Calculations on Fe₄Co₈SiGe₃ (space group Pm3̄m) with PBEsol yield an energy of mixing from FeCo2Ge and FeCo2Si in the Fm-3m structure of 1.281 meV/atom.